Computed values

Formula, Space group, System, Functional, Remark, Result, experiment
AgInTeSe (110) surface, "I212121, No. 24", "top layer AgInTe2, then AgInSe2, from the bulk band edges", HSE06, -, electron affinity 4.74 eV, -
Mg2In2Se5, "P-3m1, No. 164", vanadium replacing Mg, r²SCAN+rVV10 with HSE06 band edges, -, unpaired electrons (charge +2) 1; unpaired electrons (charge +1) 2; unpaired electrons (charge 0) 3, -
YGe2, "Cmmm, No. 65", "neutral Y vacancy, Wyckoff position 4i (0, 0.43, 0), Y-rich limit", r2SCAN, -, unrelaxed formation energy 4.55 eV, -
thortveitite-type zinc pyrovanadate, -, "O vacancy, direct coordinates 0 0 0.5, Wyckoff symbol 2c", DD-RSH-CAM, "further charges may be stable; The perfect crystal gains by a distortion that a defect or a carrier set off in another calculation, so it is probably unstable at 0 K, and these numbers are for the undistorted form", transition level above valence band (+2/+1) 3.58 eV; transition level below conduction band (+2/+1) 1.33 eV, -
cation-ordered wurtzite Zn3WN4, -, "N vacancy, Wyckoff position 2a at (0, 0.14, 0.62), chemical potentials set by the host's decomposition phases", r²SCAN with HSE06 band edges, further charges may be stable, formation energy with Fermi level at valence band top (charge +3) -0.22 eV; formation energy with Fermi level at valence band top (charge +2) -0.31 eV; formation energy with Fermi level at valence band top (charge +1) 0.27 eV; formation energy with Fermi level at valence band top (charge 0) 2.65 eV; formation energy with Fermi level at valence band top (charge -1) 5.39 eV; formation energy with Fermi level at valence band top (charge -2) 8.66 eV, -
Zn2Si2As3P (110) surface, "C2, No. 5", "top layer a half-occupied layer of Zn, then As", r2SCAN, -, work function 4.90 eV, -
CaV3O7 (201) surface, "Pnma, No. 62", "top layer O (out of VO), then O, CaO2, CaVO2, V (out of VO) and 2 O, from the bulk band edges", HSE06, -, ionization energy 6.68 eV, -
Na3CoO3 (11-2) surface, "P-1, No. 2", "top layer Na, then O, from the bulk band edges", r²SCAN+U, -, electron affinity 1.67 eV, -
beta-Ga2O3, C2/m, interstitial Ga, r2SCAN, -, transition level above valence band (+3/+1) 2.64 eV, -
bixbyite In2O3, Ia-3, Mg on In's site next to Zn on In's site, PBE0, -, transition level above valence band (0/-2) 2.11 eV, -
c-elemental silicon, -, complex of interstitial Si and Sn at a substitutional site, HSE06, -, binding energy (positive if they attract) (Sn_Si(0) + Si_i(+2) → Sn_Si–Si_i(+2)) 0.11 eV; binding energy (positive if they attract) (Sn_Si(0) + Si_i(0) → Sn_Si–Si_i(0)) -0.05 eV; binding energy (positive if they attract) (Sn_Si(0) + Si_i(-1) → Sn_Si–Si_i(-1)) -0.07 eV, -
Ni2VSn (10-1) surface, "C2/m, No. 12", "top layer VSn, then 2 Ni", r2SCAN, -, work function 4.22 eV, -
SiC (carborundum), "P3m1, No. 156", "vanadium replacing Si, on the 1b lattice site, (x, y, z) = (1/3, 2/3, 0.6)", HSE06, -, transition level above valence band (+1/0) 1.12 eV; transition level below conduction band (+1/0) 1.51 eV; transition level above valence band (0/-1) 1.99 eV; transition level below conduction band (0/-1) 0.64 eV, "SiC (4H, P63mc): defect level below the conduction band = 1.73 eV (single crystal, for V, donor, V4+/V5+, optical threshold peak, n-type sample, optical admittance spectroscopy); SiC (6H, P63mc): defect level above the valence band = 1.46 eV (single crystal, for V, donor, quasi-cubic Si sites, photo-neutralisation), defect level above the valence band = 2.4 eV (for V, acceptor), defect level below the conduction band = 840 meV (single crystal, for V, 150 to 320 K, vanadium acceptor, k1 site, thermal activation energy, tentative assignment, photoinduced transient spectroscopy)"
Bi14O16(SeO4)5, "C2, No. 5", "interstitial H atom, chemical potential limit: equilibrium with host decomposition phases", r²SCAN with HSE06 band edges, -, formation energy with Fermi level at valence band top (charge +1) -1.16 eV; formation energy with Fermi level at valence band top (charge 0) 1.36 eV; formation energy with Fermi level at valence band top (charge -1) 3.07 eV, -
Y2Mo4O15, "P21/c, No. 14", "O vacancy, Wyckoff position 4e (0.28, 0.65, 0.08), at the chemical potential limit most favorable to the defect", r²SCAN with HSE06 band edges, further charges may be stable, formation energy with Fermi level in mid gap 0.23 eV, -
K4Er3ScO8, "R-3m, No. 166", "Er antisite on the K site, Wyckoff 3a (0, 0, 0), at the chemical potential limit that most favors the defect", r²SCAN with HSE06 band edges, further charges may be stable, formation energy with Fermi level at valence band top (charge +2) -5.29 eV; formation energy with Fermi level at valence band top (charge +1) -0.94 eV, -
monoclinic hafnium(IV) oxide, -, complex of Si replacing Hf and In replacing Hf, PBE0, some electrons of In_Hf–Si_Hf(-2) may be the host's own, binding energy (positive if they attract) (In_Hf(-1) + Si_Hf(-1) → In_Hf–Si_Hf(-2)) 0.15 eV, -
Ga2Al2As2O9, "Pbam, No. 55", As vacancy, r²SCAN with HSE06 band edges, further charges may be stable, zero phonon line (electron capture at charge -2) 2.60 eV; relaxation energy (electron capture at charge -2) 1.41 eV; mean phonon energy (electron capture at charge -2) 64 meV; lower bound on the Huang Rhys factor (electron capture at charge -2) 22.1; classical barrier to nonradiative capture (electron capture at charge -2) 0.25 eV; emission peak if radiative (electron capture at charge -2) 1.19 eV, -
MgHgSe2, P3m1, Mg vacancy, HSE06, -, transition level above valence band (+2/-2) 0.59 eV; transition level below conduction band (+2/-2) 0.55 eV, -
Sc2Se3 (scandium sesquiselenide), "C2/m, No. 12", "(10-1) slab, top layer Sc2Se3, then Sc2Se3, from the bulk band edges", HSE06, -, electron affinity 4.28 eV, -
scheelite-type barium molybdate(VI), -, "N replacing O, in the growth limit that most favours this defect", r²SCAN with HSE06 band edges, -, formation energy with Fermi level at valence band top (charge +3) -2.55 eV; formation energy with Fermi level at valence band top (charge +2) -1.37 eV; formation energy with Fermi level at valence band top (charge 0) 2.75 eV; formation energy with Fermi level at valence band top (charge -1) 5.30 eV, -
ZnAlSbTe, R3m, Li on Zn's site, DD-RSH-CAM, -, transition level above valence band (0/-1) 0.05 eV; transition level below conduction band (0/-1) 2.23 eV, -
zinc-blende ZnO, -, Tm replacing Zn, HSE06, further charges may be stable; 4f levels left out, transition level above valence band (+1/0) 2.37 eV; transition level below conduction band (+1/0) 0.03 eV, -
Sr2GaNbO6, "I4/m, No. 87", Si replacing Ga, HSE06, further charges may be stable, transition level above valence band (+1/0) 4.33 eV; transition level below conduction band (+1/0) 0.63 eV, -
Zn2OS (101) surface, "I-42d, No. 122", "top layer a half-occupied layer of Zn, then S, from the bulk band edges", HSE06, -, ionization energy 6.81 eV, -
orthorhombic lanthanum yttriate, "Pnma, No. 62", interstitial La, r²SCAN with HSE06 band edges, -, transition level above valence band (+3/+2) 4.15 eV; transition level below conduction band (+3/+2) 2.16 eV; transition level above valence band (0/-1) 4.61 eV; transition level below conduction band (0/-1) 1.70 eV; transition level above valence band (-1/-3) 5.13 eV; transition level below conduction band (-1/-3) 1.18 eV, -
Ba2InSbSe5, "Cmc21, No. 36", -, r²SCAN+rVV10 with HSE06 band edges, "By its imaginary polar vibration the perfect crystal would distort at 0 K, and these numbers are for the undistorted form", n type limit below conduction band 0.36 eV, -
SrSn4Te5 (103) surface, "Immm, No. 71", "top layer SnTe, then SnTe and SrTe", r²SCAN+rVV10, -, tensile surface stress averaged over directions -0.2 N/m, -
AgNiSbS3, "P212121, No. 19", "N replacing S, Wyckoff 4a (0.16, 0.12, 0.91), at the chemical potential limit that most favors the defect", r²SCAN with HSE06 band edges, -, formation energy with Fermi level at valence band top (charge +1) 2.83 eV; formation energy with Fermi level at valence band top (charge 0) 3.46 eV; formation energy with Fermi level at valence band top (charge -1) 3.76 eV, -
Cs3AlGe2O7 (010) surface, "C2/c, No. 15", "top layer 2 Cs, then O, from the bulk band edges", r2SCAN, -, electron affinity 0.18 eV, -
YbPdIn2, Cmcm, dilute Mn solute, r2SCAN, it replaces In; with a chemical potential of -0.42 eV for the replaced atom, heat of solution from its element 0.28 eV, -
TmAgSe2, "P212121, No. 19", "interstitial Se, in the growth limit that most favours this defect", r²SCAN with HSE06 band edges, -, formation energy with Fermi level at valence band top (charge +2) 1.52 eV; formation energy with Fermi level at valence band top (charge +1) 1.22 eV; formation energy with Fermi level at valence band top (charge 0) 0.96 eV; formation energy with Fermi level at valence band top (charge -1) 2.36 eV; formation energy with Fermi level at valence band top (charge -2) 3.47 eV, -